Simulation summary

monoclinic ZrSi₂O₆ in #5, on the lattice of GeSi2O6 by PBE -> mean electron mass 0.64 m_e
Al2CS in R3m, -3.6% biaxial strain in the (0001) plane, other dimensions held by PBE -> mean electron mass 0.32 m_e
tetragonal Sc₂Y₃GaN₆ in #99 by PBE (remark: doubtful: the gap is so narrow that the bands may be inverted) -> mean electron mass 0.21 m_e
Zn2SSe in P3m1, +3% biaxial strain in the (0001) plane by AM05 -> mean electron mass 0.13 m_e
rhombohedral In₂Ga₂AlP₅ in #160 by PBE+D3 -> mean electron mass 0.09 m_e
trigonal ScGaAl₂N₄ in #156, -1.5% biaxial strain in the (0001) plane by PBEsol -> mean electron mass 1.04 m_e
MgGeNP in P3m1 by LAK -> mean electron mass 0.34 m_e
tetragonal CdGeO₂ in #99, at 1 GPa by r²SCAN+rVV10 -> mean electron mass 0.46 m_e
orthorhombic Mg₆SeSTe₄ in #21 by r2SCAN -> mean electron mass 0.25 m_e
layered alpha-lithium aluminate, +0.75% biaxial strain in the (0001) plane by PBE+D4 -> mean electron mass 0.51 m_e
rhombohedral CaCdF₄ in #166 by LDA -> mean electron mass 0.54 m_e
fluorite cadmium fluoride in #225, -4.5% uniaxial strain along [110], other dimensions held by PBEsol+SOC -> mean electron mass 0.38 m_e; vs measured: unstrained CdF2 (Fm-3m): electron mass 0.4 m_e
InB2P3 in R3 by r2SCAN -> mean electron mass 0.37 m_e
YAl3O6 in R3 by PBEsol -> mean electron mass 0.43 m_e
rhombohedral Al₇As₄Sb₃ in #160 by PBE -> mean electron mass 0.09 m_e
Hf3TiO8 in P4/mmm by PBE (remark: doubtful) -> mean electron mass 2.11 m_e
ZrNBr in Pmmn, on the lattice of ZrNI by rVV10 -> mean electron mass 0.47 m_e
orthorhombic SrSnO₃ (strontium stannate) in #65, on the lattice of SrTiO3 by PBE -> mean electron mass 0.26 m_e
TaO2F in P42/mmc, at 6 GPa by mBJ -> mean electron mass 0.74 m_e
triclinic Zn₄Sn₂SiGeN₈ in #1, -3% biaxial strain in the (001) plane by r2SCAN -> mean electron mass 0.18 m_e
trigonal Hg₃Zn₃SSe₅ in #156 by LAK (remark: doubtful: the gap is so narrow that the bands may be inverted) -> mean electron mass 0.05 m_e
monoclinic WGePbO₆ in #3 by PBE -> mean electron mass 1.44 m_e
cubic Al₄SbAs₃ in #215 by LDA+SOC -> mean electron mass 0.15 m_e
tetragonal RbAgO in #139 by PBE+D4 -> mean electron mass 0.56 m_e
In3GaO6 in R3, +1.5% biaxial strain in the (0001) plane by GLLB-SC -> mean electron mass 0.23 m_e
titanium dioxide-II by PBE (remark: doubtful) -> mean electron mass 2.11 m_e; vs measured: TiO2 (anatase, I41/amd): electron mass 1 m_e (single crystal)
alpha-tellurium dioxide in #92, -3.6% uniaxial strain along [110] by PBEsol -> mean electron mass 0.73 m_e
La2YAlO6 in P-6m2, on the lattice of La2ScAlO6 by r2SCAN -> mean electron mass 0.77 m_e
orthorhombic CuInPI in #24, +3% shear strain between [010] and [001] by revPBE (remark: doubtful: the differences between the cells may be largely numerical noise or rounding) -> mean electron mass 0.07 m_e
Ge2PBr, sheet by LDA -> mean electron mass 0.18 m_e
NaCl-type cesium iodide by PW91 -> mean electron mass 0.34 m_e; vs measured: CsI (CsCl type, Pm-3m): electron mass 0.96 m_e (polaron mass)
tetragonal SrAl₂ZrO₆ in #121 by PBEsol -> mean electron mass 1.33 m_e